First-principles data

We ran HSE06@PBE on HfSn3O8 (space group C2/m) and found that its computed largest eigenvalue gap in the neighborhood of the Fermi level is 3.367 eV and its computed ε(lowest unoccupied) − ε(highest occupied) is 3.367 eV.